DFT results

We ran r2SCAN-D4//ωB97X-D3(BJ) on the gas-phase dissociation Mo(NtBu)2H2 → Mo(NtBu)H2 + NtBu (remark: not checked against measurements; the double hybrid and the other functionals disagree) and found that its BDE(0 K) is 5.06 eV.
When cadmium-doped InP (F-43m) with a dopant concentration of 7.3×10²⁰ atoms/cm³ (3.7% of the indium replaced) (periodic array of neutral dopants, at the undoped r2SCAN+rVV10 lattice, no spin-orbit coupling) is calculated with LAK on r2SCAN geometries (remark: not checked against measurements), the calculated energy gap of the pure host crystal is 1.599 eV.
We ran r2SCAN ΔSCF on r2SCAN+rVV10 geometries on an O atom (in C6H20HfN3O3Sn; bonded to H and Hf; one of 2 alike) of the adsorbed product of the step Hf-O-H* + Sn(NMe2)4 → Hf-O-Sn(NMe2)3* + HNMe2 (earlier: HfCl4 binds at O-H and loses Cl as HCl, then H2O replaces the grafted group's Cl with OH, releasing HCl (three times)) on α-cristobalite SiO2(101) surface with 4.9 single silanol groups per nm² (coverage 0.61 per nm²) (remark: not checked against measurements; the product may have lower forms) and found that its O 1s BE shift from O with 2 bonded H neighbors in H2O vapor is -2.49 eV, its O 1s BE shift, initial-state part (reference: O bonded to 2 H in gas-phase H2O) is 0.08 eV and its core-hole screening part of the O 1s CLS relative to O coordinated to 2 H in an isolated H2O molecule is -2.57 eV.
When the reaction Mo(Cp)* → Mo(cyclo[CCHCHCHCH])* + H* on Mo(321) is calculated with rev-vdW-DF2 (remark: this method puts whole depositions too far uphill), the ΔrE for separately adsorbed species is -0.52 eV.